With HSE06, we obtain for Ta on Ga's site in wurtzite GaN in P63mc (charge +1, spin 1/2, about Cs symmetry, nucleus: Ga with 4 N at 1.93 to 1.97 Å, 3.19 Å from the atom with the most spin) an e²qQ/h for ⁶⁹Ga of 11.8 MHz, an EFG asymmetry parameter η of 0.88, a spin density integrated over the atom's Voronoi cell of 0.013 electrons, a s contribution to the site's PAW-sphere spin magnetisation of 0.009 electrons, a site-projected net spin of p character (PAW sphere) of 0.006 electrons and an atomic d spin population ρ<sub>d</sub> (PAW sphere) of 0.002 electrons.
With PBEsol on HSE06 geometries, we obtain for a substitutional C impurity at the O site in β-Ga<sub>2</sub>O<sub>3</sub> (charge -1, spin 1/2, on the O site with 3 Ga at a mean 1.87 Å, about Cs symmetry, nucleus: Ga with 1 C at 1.90 Å and 5 O at 1.97 to 2.24 Å, 1.9 Å from the atom with the most spin) an e²qQ/h for ⁶⁹Ga of -58.1 MHz and a spin density integrated over the atom's Voronoi cell of 0.009 electrons.